First-principles data

Within PET-MAD-S 1.6 (machine-learned potential), FrAsSe3 [No. 4] is found to have a Voigt–Reuss–Hill shear modulus of 6.60 GPa, a polycrystalline Young's modulus (Hill) of 17.32 GPa, a Poisson's ratio (Hill) of 0.312, a vL (polycrystal) of 2.205 km s⁻¹, a S-wave velocity of the polycrystalline material of 1.153 km s⁻¹ and a θD from elastic constants of 116.6 K.